Computed values

crystal; system; method; remark; segregation energy relative to the same defect in bulk Al3Sc (negative = favourable) [eV]
diffusion of the interstitial O along the coincidence interface of Al3Sc(111) with N-terminated wurtzite AlN(000-1); matched at 4:13 surface cells, rotated by 13.9°, AlN strained by 3.2% and 3.2%; r2SCAN; "this method missed its lab check; an idealized interface"; -1.90